Computed values

crystal & symmetry & case & functional & remark & result \\
\hline
La2YGaN & P4/mmm & neutral Y vacancy, 30-atom cell & r²SCAN & - & avg. 1NN radial relaxation around the defect (+ outward, − inward) 0.221 Å; maximum host-atom displacement 0.521 Å \\
cubic intermetallic Ti$_6$PtAu & Pm-3 & neutral Au vacancy defect (Vac$_{\mathrm{Au}}$), 32-atom host supercell, chemical potentials taken from the elemental phases & AM05 & doubtful: it includes the strain energy of another functional's geometry & energy of formation 4.47 eV \\